Q: What does PBEsol give for Ag3AuSe2 [R32] (-2% uniaxial deformation along [11-20])?
A: The density of states within about 0.2 eV of the Fermi energy is 0.068 states/eV per atom, the strain energy is 0.607 meV/atom and the uniaxial stress σ (positive in tension) is -0.442 GPa.